Simulation summary

crystal, symmetry, case, functional, remark, result
tetragonal TiMg2O4, -, "Bi(Ti), 1 in every 4 substituted", LC-ωPBE, -, computed maximum bandgap in the neighbourhood of the Fermi energy 3.212 eV; computed HOMO-LUMO energy gap ΔEHL 0.000 eV
Bi3Sb3O3AsS5, "Cm, No. 8", widely separated impurity pair, PBEsol+D3, doubtful: it includes the strain energy of another functional's geometry, pair interaction energy (negative = attractive) 1.084 eV